According to AM05, TiAl (P-6m2) (1 + 1 superlattice) (remark: doubtful: the average over energy may be far from the value at the Fermi level itself, and can even change the other way) has an electronic DOS in a window of about ±0.4 eV centered on the Fermi energy of 1.059 states/eV per atom.